DFT results

| compound | symmetry | system | method | remark | result |
|---|---|---|---|---|---|
| lithium tantalate | Pnma | antisite Ta on the Li sublattice (Ta<sub>Li</sub>), growth conditions giving the lowest defect formation energy | r2SCAN with HSE06 band edges | further charges may be stable | formation energy in the +4 charge state with the Fermi level at the valence band maximum -12.16 eV; formation energy in the +3 charge state with the Fermi level at the valence band maximum -9.03 eV; formation energy in the +2 charge state with the Fermi level at the valence band maximum -5.39 eV |
| Y<sub>2</sub>ZnS<sub>4</sub> | Pnma | missing Y atom (v<sub>Y</sub>), 4c site (0.23, 0.25, 0.49) | HSE06 | - | ε(+1/-3) − E<sub>v</sub> 1.35 eV; E<sub>c</sub> − ε(+1/-3) 2.03 eV |
| HgS0.881Te0.119 | P3221 | random alloy | HSE06 | - | calculated energy gap 1.91 eV |
| SnSe<sub>1−x</sub>Te<sub>x</sub> (x = 0.75) | Pnma | randomly substituted solid solution | HSE06 | - | calculated energy gap 0.73 eV |
| eta-carbide-type Ti<sub>3</sub>Cu<sub>3</sub>O | - | dilute Ag impurity | r2SCAN | it replaces Cu | ΔH<sub>sol</sub> at saturation 0.70 eV; solute misfit volume 6.0 Å³ per solute atom |
| HfRuP | P-62m | (10-10) surface, ending in half a plane of Ru over P | r2SCAN | - | work function φ 3.99 eV |
| ScVPt2Sn2 | Pmn21 | (011) surface, ending in Sc over Pt, from the bulk band edges | HSE06 | - | valence band maximum below the vacuum level 3.43 eV |
| Ag2HgSiSe2S2 | C2 | (100) surface, ending in half a plane of Ag over Se, from the bulk band edges | HSE06 | - | electron affinity (EA) 4.23 eV |